{"compound": "pristine tungsten (110) surface", "system": "one impact of a neutral 5 eV F atom, incident along the normal, aimed at a point 0.1 Å from the highest W atom, on a line that passes 0.10 Å from W at the top and 1.48 Å from W 2.1 Å below the top, slab at 0 K, at the moment of the greatest force on the projectile", "method": "r2SCAN", "remark": "not checked against measurements; one trajectory, not a mean", "potential energy (relative to the slab at rest and the projectile far away) [eV]": 4.68}